Relaxed structures from a DFT study of these cases:
- a bilayer of WSSe (Se-W-S from the bottom) on WSSe (S-W-Se from the bottom) in AbA BcB stacking; under a vertical pressure of 4 GPa, sites lettered from the bottom, anions in capitals
- a bilayer of WSSe (Se-W-S from the bottom) on WSSe (S-W-Se from the bottom) midway between AbA BcB and AbA CaC stacking; under a vertical pressure of 4 GPa, sites lettered from the bottom, anions in capitals
- a bilayer of WSSe (Se-W-S from the bottom) on WSSe (S-W-Se from the bottom) in AbA AbA stacking; under a vertical pressure of 4 GPa, sites lettered from the bottom, anions in capitals
- a bilayer of WSSe (Se-W-S from the bottom) on WSSe (S-W-Se from the bottom) sliding from AbA BcB to AbA CaC stacking; under a vertical pressure of 4 GPa, sites lettered from the bottom, anions in capitals
- a bilayer of WSSe (Se-W-S from the bottom) on WSSe (S-W-Se from the bottom) with its upper layer shifted 1/6 of the cell's long diagonal from AbA AbA stacking; under a vertical pressure of 4 GPa, sites lettered from the bottom, anions in capitals
- a bilayer of WSSe (Se-W-S from the bottom) on WSSe (S-W-Se from the bottom) with its upper layer shifted 5/12 of the cell's long diagonal from AbA AbA stacking; under a vertical pressure of 4 GPa, sites lettered from the bottom, anions in capitals

They can include metastable forms, forms that only their symmetry keeps from distorting, and reference structures, such as a clean host or a free molecule. Many lattices were held, and may come from another functional.

A free-standing sheet (2 S, 2 Se and 2 W atoms), relaxed in r2SCAN+rVV10 under a vertical pressure of 4 GPa:
6
Lattice="2.803 -1.6183 0 2.803 1.6183 0 0 0 24" pbc="T T F"
S 0 0 7.044
W 1.869 0 8.564
Se 0 0 10.256
Se 0 0 13.744
W 1.869 0 15.436
S 0 0 16.956

A free-standing sheet (2 S, 2 Se and 2 W atoms), relaxed in r2SCAN+rVV10 with the layers' lateral shift held under a vertical pressure of 4 GPa:
6
Lattice="2.803 -1.6183 0 2.803 1.6183 0 0 0 24" pbc="T T F"
S 0.006 0 7.155
W 1.87 0 8.676
Se 5.599 0 10.368
Se 0.941 0 13.632
W 2.802 0 15.324
S 0.929 0 16.845

A free-standing sheet (2 S, 2 Se and 2 W atoms), relaxed in r2SCAN+rVV10 under a vertical pressure of 4 GPa:
6
Lattice="2.803 -1.6183 0 2.803 1.6183 0 0 0 24" pbc="T T F"
S 0 0 7.303
W 1.869 0 8.824
Se 0 0 10.516
Se 1.869 0 13.485
W 3.737 0 15.175
S 1.869 0 16.697

A free-standing sheet (2 S, 2 Se and 2 W atoms), relaxed in r2SCAN+rVV10 with the layers' lateral shift held under a vertical pressure of 4 GPa:
6
Lattice="2.803 -1.6183 0 2.803 1.6183 0 0 0 24" pbc="T T F"
S 5.604 0 7.278
W 1.869 0 8.798
Se 0.003 0 10.49
Se 2.333 0 13.51
W 4.205 0 15.201
S 2.338 0 16.722

A free-standing sheet (2 S, 2 Se and 2 W atoms), relaxed in r2SCAN+rVV10 with the layers' lateral shift held under a vertical pressure of 4 GPa:
6
Lattice="2.803 -1.6183 0 2.803 1.6183 0 0 0 24" pbc="T T F"
S 0 0 7.257
W 1.869 0 8.778
Se 0 0 10.469
Se 2.803 0 13.531
W 4.672 0 15.222
S 2.803 0 16.743

A free-standing sheet (2 S, 2 Se and 2 W atoms), relaxed in rev-vdW-DF2 under a vertical pressure of 4 GPa:
6
Lattice="2.8004 -1.6168 0 2.8004 1.6168 0 0 0 24" pbc="T T F"
S 0 0 7.038
W 1.867 0 8.571
Se 0 0 10.282
Se 0 0 13.718
W 1.867 0 15.429
S 0 0 16.962

A free-standing sheet (2 S, 2 Se and 2 W atoms), relaxed in rev-vdW-DF2 with the layers' lateral shift held under a vertical pressure of 4 GPa:
6
Lattice="2.8004 -1.6168 0 2.8004 1.6168 0 0 0 24" pbc="T T F"
S 0.007 0 7.151
W 1.868 0 8.684
Se 5.593 0 10.396
Se 0.941 0 13.605
W 2.799 0 15.316
S 0.927 0 16.849

A free-standing sheet (2 S, 2 Se and 2 W atoms), relaxed in rev-vdW-DF2 under a vertical pressure of 4 GPa:
6
Lattice="2.8004 -1.6168 0 2.8004 1.6168 0 0 0 24" pbc="T T F"
S 0 0 7.31
W 1.867 0 8.842
Se 0 0 10.555
Se 1.867 0 13.447
W 3.734 0 15.157
S 1.867 0 16.69

A free-standing sheet (2 S, 2 Se and 2 W atoms), relaxed in rev-vdW-DF2 with the layers' lateral shift held under a vertical pressure of 4 GPa:
6
Lattice="2.8004 -1.6168 0 2.8004 1.6168 0 0 0 24" pbc="T T F"
S 5.598 0 7.282
W 1.867 0 8.814
Se 0.003 0 10.526
Se 2.331 0 13.475
W 4.201 0 15.185
S 2.336 0 16.718

A free-standing sheet (2 S, 2 Se and 2 W atoms), relaxed in rev-vdW-DF2 with the layers' lateral shift held under a vertical pressure of 4 GPa:
6
Lattice="2.8004 -1.6168 0 2.8004 1.6168 0 0 0 24" pbc="T T F"
S 5.6 0 7.259
W 1.867 0 8.792
Se 0 0 10.503
Se 2.801 0 13.497
W 4.667 0 15.208
S 2.8 0 16.741

A free-standing sheet (2 S, 2 Se and 2 W atoms), relaxed in optB86b-vdW under a vertical pressure of 4 GPa:
6
Lattice="2.7986 -1.6158 0 2.7986 1.6158 0 0 0 24" pbc="T T F"
S 0 0 7.035
W 1.866 0 8.568
Se 0 0 10.281
Se 0 0 13.719
W 1.866 0 15.432
S 0 0 16.965

A free-standing sheet (2 S, 2 Se and 2 W atoms), relaxed in optB86b-vdW with the layers' lateral shift held under a vertical pressure of 4 GPa:
6
Lattice="2.7986 -1.6158 0 2.7986 1.6158 0 0 0 24" pbc="T T F"
S 0.007 0 7.147
W 1.867 0 8.68
Se 5.59 0 10.393
Se 0.94 0 13.607
W 2.798 0 15.319
S 0.927 0 16.853

A free-standing sheet (2 S, 2 Se and 2 W atoms), relaxed in optB86b-vdW under a vertical pressure of 4 GPa:
6
Lattice="2.7986 -1.6158 0 2.7986 1.6158 0 0 0 24" pbc="T T F"
S 0 0 7.305
W 1.866 0 8.838
Se 0 0 10.551
Se 1.866 0 13.451
W 3.731 0 15.161
S 1.866 0 16.695

A free-standing sheet (2 S, 2 Se and 2 W atoms), relaxed in optB86b-vdW with the layers' lateral shift held under a vertical pressure of 4 GPa:
6
Lattice="2.7986 -1.6158 0 2.7986 1.6158 0 0 0 24" pbc="T T F"
S 5.594 0 7.277
W 1.865 0 8.811
Se 0.003 0 10.523
Se 2.33 0 13.478
W 4.198 0 15.189
S 2.334 0 16.723

A free-standing sheet (2 S, 2 Se and 2 W atoms), relaxed in optB86b-vdW with the layers' lateral shift held under a vertical pressure of 4 GPa:
6
Lattice="2.7986 -1.6158 0 2.7986 1.6158 0 0 0 24" pbc="T T F"
S 5.597 0 7.254
W 1.866 0 8.788
Se 0 0 10.5
Se 2.799 0 13.5
W 4.664 0 15.212
S 2.798 0 16.746

A free-standing sheet (2 S, 2 Se and 2 W atoms), relaxed in LDA under a vertical pressure of 4 GPa:
6
Lattice="2.7634 -1.5954 0 2.7634 1.5954 0 0 0 24" pbc="T T F"
S 0 0 7.08
W 1.842 0 8.599
Se 0 0 10.296
Se 0 0 13.704
W 1.842 0 15.401
S 0 0 16.92

A free-standing sheet (2 S, 2 Se and 2 W atoms), relaxed in LDA with the layers' lateral shift held under a vertical pressure of 4 GPa:
6
Lattice="2.7634 -1.5954 0 2.7634 1.5954 0 0 0 24" pbc="T T F"
S 0.006 0 7.2
W 1.843 0 8.72
Se 5.52 0 10.418
Se 0.928 0 13.583
W 2.763 0 15.28
S 0.915 0 16.8

A free-standing sheet (2 S, 2 Se and 2 W atoms), relaxed in LDA under a vertical pressure of 4 GPa:
6
Lattice="2.7634 -1.5954 0 2.7634 1.5954 0 0 0 24" pbc="T T F"
S 0 0 7.378
W 1.842 0 8.897
Se 0 0 10.596
Se 1.842 0 13.405
W 3.685 0 15.101
S 1.842 0 16.621

A free-standing sheet (2 S, 2 Se and 2 W atoms), relaxed in LDA with the layers' lateral shift held under a vertical pressure of 4 GPa:
6
Lattice="2.7634 -1.5954 0 2.7634 1.5954 0 0 0 24" pbc="T T F"
S 5.524 0 7.346
W 1.842 0 8.866
Se 0.003 0 10.564
Se 2.3 0 13.437
W 4.146 0 15.133
S 2.305 0 16.653

A free-standing sheet (2 S, 2 Se and 2 W atoms), relaxed in LDA with the layers' lateral shift held under a vertical pressure of 4 GPa:
6
Lattice="2.7634 -1.5954 0 2.7634 1.5954 0 0 0 24" pbc="T T F"
S 5.526 0 7.321
W 1.842 0 8.841
Se 0.001 0 10.538
Se 2.764 0 13.462
W 4.606 0 15.159
S 2.763 0 16.679

A free-standing sheet (2 S, 2 Se and 2 W atoms), relaxed in r2SCAN+rVV10 with the layers' lateral shift held under a vertical pressure of 4 GPa:
6
Lattice="2.803 -1.6183 0 2.803 1.6183 0 0 0 24" pbc="T T F"
S 2.803 1.612 7.214
W 1.869 -0.001 8.735
Se 2.803 -1.611 10.426
Se 2.803 0.397 13.574
W 4.672 0.406 15.265
S 2.803 0.411 16.786
